DFT results

r2SCAN predicts that the lanthanum gold oxide LaAuO in P4/nmm, no. 129 has a total magnetic moment per atom of 0.00 μ_B/atom.
r2SCAN gives Al8PdCd15Ag8O32 in C2, no. 5 (remark: the magnetic order is undecided) a total magnetic moment per atom of 0.03 μ_B/atom.
r2SCAN predicts that intermetallic Ce2Pd2Pb in P4/mbm, no. 127 has a total magnetic moment per atom of 0.00 μ_B/atom.
r2SCAN gives TaV2O6 in P42/mnm a total magnetic moment per atom of 0.33 μ_B/atom.
HSE06 predicts that the strontium beryllium sulfide SrBeS2 in I-42d, no. 122 has a total magnetic moment per atom of 0.00 μ_B/atom.
r²SCAN+rVV10 gives the yttrium copper scandium telluride YCu2ScTe4 in P3m1, no. 156 a total magnetic moment per atom of 0.00 μ_B/atom.
HSE06 predicts that AlAgTeS in Cc, no. 9 has a total magnetic moment per atom of 0.00 μ_B/atom.
PBEsol predicts that Rh2As in Pnma has a total magnetic moment per atom of 0.00 μ_B/atom.